r2SCAN+D3(BJ)-ATM predicts that NaBi2NbO6 (space group P21/c, #14) has a computed band gap of 2.83 eV.
HSEsol gives a (11-20) slab of La2FeSnO6 (space group R-3, #148) (thickness t = 11.6 Å) (remark: not the ground state) a computed band gap of 2.85 eV.
HISS predicts that GdO2 (space group C2/m, #12) has a computed band gap of 6.45 eV.
HSE06+D3(BJ) gives NbVS4 (space group C2/m) (remark: doubtful) a computed band gap of 0.39 eV.
HSE06 gives CaPdCd (space group Pnma, #62) a computed band gap of 0.00 eV.
r²SCAN predicts that LaZn3Si (space group I4mm, #107) has a computed band gap of 0.00 eV.
r²SCAN predicts that BaYNO (space group Pca21) has a computed band gap of 2.20 eV.
HSE06 gives a (001) slab of ScTe2 (space group Immm, #71) (thickness t = 13.5 Å) a computed band gap of 0.00 eV.
HISS predicts that the (10-10) surface of Bi2SbTe (space group R-3m) (8.0 Å film) has a computed band gap of 0.00 eV.
HISS gives the (11-20) surface of BaRh2In (space group R-3m) (11.5 Å film) a computed band gap of 0.00 eV.
GGA-PBEsol gives Ni3Pd2Ag3 (space group C2, #5) a computed band gap of 0.00 eV.
HSE06 gives Cs2Bi2O5 (space group P1, #1) a computed band gap of 2.31 eV.
GGA-PBEsol predicts that MgHgSi2As4 (space group Ama2) has a computed band gap of 0.00 eV.
LDA predicts that a (100) slab of SrCaAg (space group I4mm, #107) (thickness t = 5.7 Å) has a computed band gap of 0.00 eV.
HSE06 predicts that the (11-20) surface of Sn5STe4 (space group R-3m) (6.6 Å film) has a computed band gap of 0.47 eV.
PBEsol+DMFT predicts that Co5Rh2Ni (space group Cm, #8) has a computed band gap of 0.00 eV.